First-principles data

Task: estimate the HSE06+D3(BJ) result for Hf<sub>2</sub>ZrTaSe<sub>8</sub> [Pm].
Answer: calculated band gap 0.00 eV

Q: What does hybrid DFT (HSE06) give for a (110) film of Pt2Ag3 (about 9 Å thick ({210} on the underlying cubic axes), with Cu for the outermost Ag)?
A: The calculated band gap is 0.00 eV.

Task: estimate the HISS result for a (0 1 0)-oriented Mg<sub>2</sub>La<sub>3</sub>Pt<sub>2</sub>AuIn surface [Amm2] (thickness t = 19.7 Å).
Answer: calculated band gap 0.00 eV

Task: estimate the HSE03 result for a (0 0 1)-oriented Pt<sub>2</sub>Cu<sub>5</sub> surface [C2/c] (thickness t = 17.0 Å).
Answer: calculated band gap 0.00 eV

Task: estimate the DFT (PBEsol) result for the (001) surface of ε-Ti2N [P42/mnm] (6.0 Å film).
Answer: calculated band gap 0.00 eV

Task: estimate the hybrid DFT (HSE06) result for a (0001)-oriented Ti<sub>2</sub>VMo<sub>2</sub> surface [R-3m] (thickness t = 13.5 Å).
Answer: calculated band gap 0.00 eV

Task: estimate the hybrid DFT (HSE06) result for a (0 0 1)-oriented trirutile Cr<sub>2</sub>TeO<sub>6</sub> surface (thickness t = 13.7 Å) (remark: doubtful: the cell's symmetry or starting geometry may have kept it from a lower structure).
Answer: calculated band gap 2.64 eV

Task: estimate the DFT (PBEsol) result for a (1 1 0)-oriented TaRuFeAl surface [F-43m] (thickness t = 4.2 Å).
Answer: calculated band gap 0.00 eV

Task: estimate the hybrid DFT (HSE06) result for a (0 0 1)-oriented RbZnI<sub>3</sub> surface [C2/m] (thickness t = 11.7 Å).
Answer: calculated band gap 4.46 eV

Task: estimate the hybrid DFT (HSE06) result for a (1 0 0)-oriented KAgSe surface [P4/nmm] (thickness t = 4.4 Å).
Answer: calculated band gap 1.33 eV

Q: What does DFT (PBEsol) give for La3PdSn3Ge2 [P-62m]?
A: The calculated band gap is 0.00 eV.

Q: What does hybrid DFT (HSE06) give for a (0 1 0)-oriented Mn<sub>6</sub>Rh<sub>5</sub>Pd surface [Cmmm] (thickness t = 19.1 Å)?
A: The calculated band gap is 0.00 eV.